Compound, Space group, System, Method, Remark, Result
CdTe, F-43m, "full screw dislocation, Burgers vector 1/2⟨110⟩, line along ⟨110⟩, core structure: shuffle set, in the middle of a six-membered ring, dipole array with cores 23 Å apart", DFT (r2SCAN), the same calculation in HSE06 missed its lab check, "energy of the highest occupied state above the bulk valence band maximum, for a bulk band gap of 1.17 eV 0.12 eV; LUMO energy above the bulk valence-band edge, with a bulk bandgap of 1.17 eV 1.07 eV"
C, Fd-3m, "full screw dislocation, Burgers vector 1/2⟨110⟩, line along ⟨110⟩, core structure: glide set, reconstructed with a double period, dipole array with cores 12 Å apart", dielectric-dependent r2SCAN hybrid on r2SCAN geometries, the same calculation in HSE06 missed its lab check, "energy of the highest occupied state above the bulk valence band maximum, for a bulk band gap of 5.59 eV 0.08 eV; LUMO energy above the bulk valence-band edge, with a bulk bandgap of 5.59 eV 4.79 eV"
Si, Fd-3m, "intrinsic Frank partial, Burgers vector 1/3⟨111⟩, line along ⟨110⟩, fault plane (111), core structure: 5/7 ring, with every atom fourfold, dipole array with cores 16 Å apart", DFT (r2SCAN), the same calculation in HSE06 missed its lab check, "energy of the highest occupied state above the bulk valence band maximum, for a bulk band gap of 0.77 eV 0.15 eV; LUMO energy above the bulk valence-band edge, with a bulk bandgap of 0.77 eV 0.54 eV"
BAs, F-43m, "30° Shockley partial dislocation, Burgers vector 1/6⟨112⟩, line along ⟨110⟩, glide plane (111), core structure: shuffle set, without the glide set's core column, dipole array with cores 16 Å apart", HSE06 on r2SCAN geometries, this method missed its lab check, "energy of the highest occupied state above the bulk valence band maximum, taken over both cores, for a bulk band gap of 1.84 eV 0.26 eV; energy of the lowest empty state with respect to the top of the bulk valence band, taken over both cores, at a bulk energy gap of 1.84 eV 0.83 eV"
InN, P63mc, "threading edge (a-type) dislocation, Burgers vector 1/3⟨11-20⟩, line along [0001], glide plane (1-100), core structure: 5/7 ring, dipole array with cores 19 Å apart", LAK on r2SCAN geometries, "the same calculation in HSE06 missed its lab check; the cell has little or no gap, so it may not be converged; bands overlap or are partly filled", "energy of the highest occupied state above the bulk valence band maximum, for a bulk band gap of 0.23 eV 0.81 eV; LUMO energy above the bulk valence-band edge, with a bulk bandgap of 0.23 eV 0.88 eV"
Ge, Fd-3m, "90° Shockley partial dislocation, Burgers vector 1/6⟨112⟩, line along ⟨110⟩, glide plane (111), core structure: glide set, with the single-period reconstruction, dipole array with cores 20 Å apart", HSE06 on r2SCAN geometries, this method missed its lab check, "energy of the highest occupied state above the bulk valence band maximum, for a bulk band gap of 0.77 eV 0.04 eV; LUMO energy above the bulk valence-band edge, with a bulk bandgap of 0.77 eV 0.61 eV"